{"compound": "Au₆Mn₂Pd₃", "space_group": "C2/m", "method": "r2SCAN-L", "magnetic moment per atom [μB per atom]": 0.79}
{"compound": "powellite (calcium molybdenum oxide)", "system": "gadolinium on the calcium site, 1 out of 4", "method": "v2-sregTM", "net spin magnetization integrated over the cell [Bohr magnetons]": 8, "maximum local spin moment [Bohr magnetons]": 6.813}
{"compound": "Si2GeSn", "space_group": "P2/m", "system": "Al substituting for Si (next to 1 Ge and 3 Si), 1 in 16", "method": "HSE06 hybrid DFT", "substitutional energy [eV]": -0.20}
{"compound": "Al₂FeSc (110)", "space_group": "P4/mmm", "system": "4.1 Å thick layer", "method": "r2SCAN+rVV10", "specific surface energy [J/m2]": 1.63}
{"compound": "HgMnO3", "space_group": "R-3", "system": "neutral Mn interstitial, 30-atom cell", "method": "r2SCAN meta-GGA", "maximum atomic displacement in the host lattice [angstrom]": 0.299}
{"compound": "lanthanum orthoniobate", "space_group": "I4₁/a", "system": "rhodium on the niobium site, 1 out of 8", "method": "vdW-DF3-opt2", "remark": "doubtful: it includes the strain energy of another functional's geometry", "substitutional energy [eV]": 9.47}
{"compound": "CoMnO₄ (110)", "space_group": "Imma", "system": "4.0 Å thick layer", "method": "r2SCAN+rVV10", "remark": "doubtful: the run may have ended in a false, metastable or unconverged electronic or spin state", "E_vac − E_CBM [eV]": 6.16}
{"compound": "IrO₄Ti (110)", "space_group": "I4₁md", "system": "9.3 Å thick layer", "method": "DFT-LDA", "remark": "doubtful: it includes the strain energy of another functional's geometry", "specific surface energy [J/m2]": 1.87}
{"compound": "yavapaiite-type BaO₈P₂Zr", "system": "nitrogen on the oxygen site (site 3 of 3), 1 out of 24", "method": "WC", "net spin magnetization integrated over the cell [Bohr magnetons]": 1, "maximum local spin moment [Bohr magnetons]": 0.776}
{"compound": "Sc4AlInSi4", "space_group": "P4/m", "method": "DFT-LDA", "V/N [Å3/atom]": 17.2}
{"compound": "SSe₂Sr₃", "space_group": "Immm", "method": "r2SCAN meta-GGA", "calculated band-gap energy [eV]": 2.69}
{"compound": "Ag3PSe4", "space_group": "Pmn21", "system": "Te substituting for Ag (site 1 of 2), 1 in 12", "method": "DFT (PBEsol)", "substitutional energy [eV]": 0.79}
{"compound": "AuGaTe3", "space_group": "P-1", "system": "(010) surface, 12.8 Å film", "method": "HSE06 hybrid DFT", "calculated minimum direct energy gap [eV]": 0.402}
{"compound": "platinum digermanide", "space_group": "Pnnm", "system": "manganese on the platinum site, 1 out of 8", "method": "HSE12", "DOS within ~0.4 eV of E_F [states/eV per atom]": 0.242, "spin polarisation of the electronic states near the Fermi level [%]": -3.37, "net spin magnetization integrated over the cell [Bohr magnetons]": 3.362, "maximum local spin moment [Bohr magnetons]": 3.697}
{"compound": "O₁₁SrTa₄", "space_group": "P6₃22", "system": "zirconium on the tantalum site (site 2 of 2), 1 out of 8", "method": "PBEsol+SOC", "net spin magnetization integrated over the cell [Bohr magnetons]": 1.005, "maximum local spin moment [Bohr magnetons]": 0.351, "largest magnitude of the atomic orbital moment μ_L [Bohr magnetons]": 0.002}
{"compound": "IrNi₂Sb₆ (112̄0)", "space_group": "P3̄1m", "system": "9.9 Å thick layer", "method": "MACE-MPA-0 (machine-learned potential)", "specific surface energy [J/m2]": 0.82}
{"compound": "NbSb₄V (010)", "space_group": "Cm", "system": "7.2 Å thick layer", "method": "DFT (PBEsol)", "calculated band-gap energy [eV]": 0.00}
{"compound": "Al₃Hf₃Ir₂Rh (101̄0)", "space_group": "P6̄2m", "system": "18.6 Å thick layer", "method": "HISS", "work function [eV]": 4.21}
{"compound": "GeMn₂Sc₂Si", "space_group": "Pmn2₁", "method": "r2SCAN meta-GGA", "remark": "not the ground state", "DOS within ~0.4 eV of E_F [states/eV per atom]": 0.667, "spin polarisation of the electronic states near the Fermi level [%]": -29.42, "maximum local spin moment [Bohr magnetons]": 3.762, "E_mix (ref. ScMnSi and ScMnGe, both Pnma) [meV per atom]": 1.113}
{"compound": "ScSnZn (010)", "space_group": "Pnma", "system": "8.6 Å thick layer", "method": "PET-MAD-S 1.6 (machine-learned potential)", "specific surface energy [J/m2]": 1.17}
{"compound": "B₂GdRu₂ (001)", "space_group": "Fddd", "system": "4.9 Å thick layer", "method": "PBEsol+U+SOC", "remark": "doubtful: it includes the strain energy of another functional's geometry", "specific surface energy [J/m2]": 2.35}
{"compound": "S₃SeSnZr", "space_group": "Pmn2₁", "system": "neutral interstitial zirconium, 24-atom supercell, referenced to the pure elements", "method": "mBEEF", "remark": "doubtful: it includes the strain energy of another functional's geometry", "defect formation enthalpy ΔH_f [eV]": -3.22}
{"compound": "AuBa₂N", "space_group": "R3̄m", "system": "germanium on the nitrogen site, 1 out of 13", "method": "HSE06 hybrid DFT", "calculated widest gap in the density of states around E_F [eV]": 0.590, "calculated HOMO-LUMO energy gap ΔE_HL [eV]": 0.590, "net spin magnetization integrated over the cell [Bohr magnetons]": 1, "maximum local spin moment [Bohr magnetons]": 0.458}
{"compound": "half-Heusler VRuSb", "space_group": "F-43m", "system": "(110) surface, 10.6 Å film", "method": "HISS", "calculated minimum direct energy gap [eV]": 1.144}